Computed values

Q: What does full matrix elements in PBEsol, on HSE06's bands give for the barium tin oxide BaSn<sub>3</sub>O<sub>4</sub> (P-62c)?
A: The electron mobility μ<sub>e</sub> (full matrix elements) is 47 cm²/(V s).

Q: What does full matrix elements in PBEsol, on HSE06's bands give for Mg<sub>2</sub>GaSbN<sub>4</sub> (Pc) (carriers: electrons)?
A: The electron mobility μ<sub>e</sub> (full matrix elements) is 800 cm²/(V s).

Task: estimate the full matrix elements in PBEsol, on HSE06's bands result for AlSiP (R3m).
Answer: electron mobility μ<sub>e</sub> (full matrix elements) 230 cm²/(V s)

Q: What does full matrix elements in PBEsol, on HSE06's bands give for Zn4TeSe2S (I-42m)?
A: The electron mobility μ<sub>e</sub> (full matrix elements) is 730 cm²/(V s).

Task: estimate the full matrix elements in PBEsol, on HSE06's bands result for chalcopyrite CdGeP<sub>2</sub> (carriers: electrons).
Answer: electron mobility μ<sub>e</sub> (full matrix elements) 3400 cm²/(V s)

Task: estimate the full matrix elements in PBEsol, on HSE06's bands result for LiPN<sub>2</sub> (I-42d).
Answer: electron mobility μ<sub>e</sub> (full matrix elements) 310 cm²/(V s)

Task: estimate the full matrix elements in PBEsol, on HSE06's bands result for Be<sub>2</sub>Si<sub>2</sub>AsP<sub>3</sub> (C2).
Answer: electron mobility μ<sub>e</sub> (full matrix elements) 840 cm²/(V s)

Q: What does full matrix elements in PBEsol, on HSE06's bands give for AgZn2GaSe4 (I-42m)?
A: The electron mobility μ<sub>e</sub> (full matrix elements) is 1000 cm²/(V s) and the hole mobility calculated with full matrix elements is 65 cm²/(V s).